Calculated properties

With a dielectric-dependent hybrid + SOC, we obtain for the junction between β-Ga2O3 and β-Al0.75In0.25GaO3 grown on β-Al0.75In0.25GaO3(−201) an electron barrier from the first layer into the second of 0.546 eV, a calculated first layer's gap of 5.04 eV and a calculated second layer's gap of 5.52 eV.
With HSE06 + SOC, we obtain for the junction between ZnTe and Hg0.0625Zn0.875Mg0.0625Te grown on ZnTe(001) an electron barrier from the first layer into the second of -0.159 eV, a hole barrier from the first layer into the second of -0.0267 eV, a calculated first layer's gap of 1.99 eV and a calculated second layer's gap of 1.80 eV.
Calculations on the junction between In0.25Al0.5Ga0.25N and AlN grown on GaN(0001) with HSE06 + SOC yield an electron barrier from the first layer into the second of 1.57 eV, a calculated first layer's gap of 2.93 eV and a calculated second layer's gap of 5.08 eV.
Calculations on AlAs/AlAs0.8125P0.1875 on AlAs0.8125P0.1875(110) with HSE06 + SOC yield an electron barrier from the first layer into the second of -0.0445 eV, a hole barrier from the first layer into the second of 0.117 eV, a calculated first layer's gap of 1.92 eV and a calculated second layer's gap of 2.00 eV.
Calculations on the junction between Al0.1875Ga0.8125N and AlN grown on In0.125Al0.875N(10−10) with HSE06 + SOC yield an electron barrier from the first layer into the second of 0.995 eV, a calculated first layer's gap of 3.72 eV and a calculated second layer's gap of 5.45 eV.
With HSE06 + SOC, we obtain for the junction between Ge and Si0.03125Ge0.84375Sn0.125 grown on Ge(001) an electron barrier from the first layer into the second of -0.0509 eV, a hole barrier from the first layer into the second of -0.229 eV, a calculated first layer's gap of 0.716 eV and a calculated second layer's gap of 0.436 eV.
Calculations on LaGa0.25Sc0.75O3/BiLuO3 on PrScO3(001) with a dielectric-dependent hybrid + SOC (remark: this method failed a lab check: barrier for electrons) yield an electron barrier from the first layer into the second of -1.71 eV.
Calculations on the junction between MgSe and ZnSe0.75Te0.25 grown on CdS(001) with HSE06 + SOC yield an electron barrier from the first layer into the second of -0.391 eV, a hole barrier from the first layer into the second of -1.29 eV, a calculated first layer's gap of 3.53 eV and a calculated second layer's gap of 1.85 eV.
Calculations on the junction between In0.4375Al0.5625As and GaAs0.5Sb0.5 grown on InP(001) with HSE06 + SOC yield an electron barrier from the first layer into the second of -0.0988 eV, a hole barrier from the first layer into the second of -0.688 eV, a calculated first layer's gap of 1.53 eV and a calculated second layer's gap of 0.741 eV.
With HSE06 + SOC, we obtain for GaSb/In0.5625Al0.4375As on GaSb(001) an electron barrier from the first layer into the second of -0.376 eV, a hole barrier from the first layer into the second of 0.674 eV, a calculated first layer's gap of 0.589 eV and a calculated second layer's gap of 0.887 eV.
Calculations on the junction between Al0.875Ga0.125P0.8125Sb0.1875 and AlAs0.0625P0.9375 grown on AlAs0.4375P0.5625(001) with HSE06 + SOC yield an electron barrier from the first layer into the second of -0.152 eV, a hole barrier from the first layer into the second of 0.589 eV, a calculated first layer's gap of 1.62 eV and a calculated second layer's gap of 2.06 eV.
Calculations on the junction between Hg0.6875Cd0.0625Mg0.25S0.6875Te0.3125 and Hg0.0625Zn0.375Mg0.5625Se0.8125Te0.1875 grown on ZnTe(110) with HSE06 + SOC yield an electron barrier from the first layer into the second of 0.996 eV, a hole barrier from the first layer into the second of 0.386 eV, a calculated first layer's gap of 0.714 eV and a calculated second layer's gap of 2.10 eV.
With HSE06 + SOC, we obtain for the junction between In0.75Al0.25P0.9375Sb0.0625 and Cd0.375Mg0.625S0.875Te0.125 grown on InP0.9375Sb0.0625(110) (remark: this method failed a lab check: barrier for electrons) an electron barrier from the first layer into the second of 0.142 eV.
Calculations on the junction between Ge and Si0.1875Ge0.8125 grown on Ge0.875Sn0.125(110) with HSE06 + SOC yield an electron barrier from the first layer into the second of -0.00653 eV, a hole barrier from the first layer into the second of 0.0976 eV, a calculated first layer's gap of 0.335 eV and a calculated second layer's gap of 0.426 eV.
Calculations on the junction between Ba0.5Pb0.5HfO3 and BaSnO3 grown on BaSnO3(001) with a dielectric-dependent hybrid + SOC (remark: this method failed a lab check: barrier for electrons) yield an electron barrier from the first layer into the second of -2.32 eV.
Calculations on the junction between GaAs0.875P0.125 and GaAs0.25P0.75 grown on In0.4375Ga0.5625P(001) with HSE06 + SOC yield an electron barrier from the first layer into the second of 0.0792 eV, a hole barrier from the first layer into the second of 0.177 eV, a calculated first layer's gap of 1.45 eV and a calculated second layer's gap of 1.70 eV.